DFT results

According to PBEsol, a neutral Al vacancy defect (site 1 of 3) in ordered Al₁.₅Ga₀.₅O₃ [R3] (40-atom cell, chemical potentials of the pure elements) has a defect formation energy of 12.23 eV.

At the optB88-vdW level, a neutral Ge vacancy in GeSiO4 [Pmn21] (48-atom cell, from the pure elements) (remark: doubtful: it includes the strain energy of another functional's geometry) shows a defect formation energy of 9.86 eV.